Calculated properties

Crystal	Case	Method	Remark	Energy of the transition state relative to the gas-phase reactant [eV]
*N2H4 → *NH2NH + *H on Mo(110) predosed with fluorine to 10.7 atoms nm⁻²	lateral cell area: 1.12 nm²	optB88-vdW//rev-vdW-DF2	the same calculation in rev-vdW-DF2 missed its lab check on clean surfaces' barriers; the layer has a lower arrangement that the search missed; the layer rearranges into a higher form than its reference, and a lower one may exist; any barrier to entering the layer is left out	-1.00
*RuO3 → *RuO2 + *O on Ru(0001) predosed with nitrogen to 5.9 atoms nm⁻²	lateral cell area: 1.02 nm²	rev-vdW-DF2	this method missed its lab check on clean surfaces' barriers; any barrier to entering the layer is left out	-3.36